When Si GB diffusion in fcc Rh (along the Σ7 (321)[-111] symmetric tilt GB) is calculated with RPBE (remark: the same calculation in r2SCAN missed its lab check), the migration barrier of the pair of substitutional Si and a vacancy on Rh sites (along [-111]) is 1.21 eV, the migration barrier of the pair of substitutional Si and a vacancy on Rh sites (along [1-45]) is 1.35 eV and the migration barrier of the Si interstitial or interstitialcy (along [1-45]) is 2.21 eV.